DFT results

cubic HfZr3N4 (space group Pm-3m) | rev-vdW-DF2 (remark: doubtful: it includes the strain energy of another functional's geometry) | formation energy referenced to the Fm-3m phases of HfN and ZrN: 1.832 meV per atom
HfZrN2 (space group P4/mmm) | LDA (remark: doubtful: it includes the strain energy of another functional's geometry) | formation energy referenced to the Fm-3m phases of HfN and ZrN: 1.421 meV per atom